Calculated properties

When the (100) facet of Ruddlesden-Popper Sr₂TiO₄ [I4/mmm] (7.7 Å thick) is calculated with MS-B86bl, the ionization potential is 3.72 eV. We ran HSE06 on Hf₃MnN [Cmcm] and found that its calculated band gap is 0.00 eV. When MnRuIr₄ [P2/m] is calculated with PET-OMat-S (machine-learned potential), the volume is 14.1 Å³ per atom. We ran PBEsol on the point defect Mn_Co in Co₂Al₃ [I4/mmm] (substituted fraction x = 1/10) and found that its density of states within about 0.4 eV of the Fermi level is 0.494 states/eV per atom, its spin polarisation near the Fermi level is 7.97 %, its net spin moment of the cell is 3.444 μB and its largest spin moment on one atom is 0.513 μB.